Computed values

Calculations on the (20-23) facet of hexagonal tungsten molybdenum rhenium carbide (WMoRe4C4) in P-6m2, #187 with DFT-r2SCAN yield a surface energy γ of 3.8 J/m².
Calculations on the (311) facet of cubic rubidium barium iodide (Rb6BaI8) in Fm-3m, #225 with DFT-r2SCAN yield a surface energy γ of 0.2 J/m².
Calculations on the (100) facet of cubic calcium yttrium oxide (CaY2O4) in Fd-3m, #227 with DFT-r2SCAN yield a surface energy γ of 1.1 J/m².
Calculations on the (212) surface of CoBr2 in Pnma with r2SCAN+rVV10 yield a surface energy γ of 0.3 J/m².
With DFT-r2SCAN, we obtain for the (0001) surface of Y3VAl12C12 in P-3m1 (remark: may be polar) a surface energy γ of 1.8 J/m².
Calculations on the (213) facet of tetragonal potassium thallium bromide (KTlBr4) in I41/a, #88 with r2SCAN+rVV10 yield a surface energy γ of 0.2 J/m².
With DFT-r2SCAN, we obtain for the (311) facet of cubic sodium barium iodide (Na6BaI8) in Fm-3m, #225 (remark: perhaps lowered by a distortion) a surface energy γ of 0.2 J/m².
Calculations on the (100) facet of tetragonal Ni2Pd3 intermetallic in P4/nmm, #129 with DFT-r2SCAN yield a surface energy γ of 1.9 J/m².
With DFT-r2SCAN, we obtain for the (12-31) facet of trigonal PbGe2O6 in P321, #150 (remark: may be polar) a surface energy γ of 1.3 J/m².
Calculations on the (001) facet of orthorhombic manganese iridium silicide (MnIrSi) in Pnma, #62 with DFT-r2SCAN yield a surface energy γ of 2.0 J/m².
With r2SCAN+rVV10, we obtain for the (100) facet of tetragonal thallium gallium selenide in I4/mcm, #140 a surface energy γ of 0.3 J/m².
Calculations on the (11-1) facet of triclinic strontium iron ruthenium silicide (Sr2Fe3RuSi4) in P1, #1 with DFT-r2SCAN yield a surface energy γ of 1.2 J/m².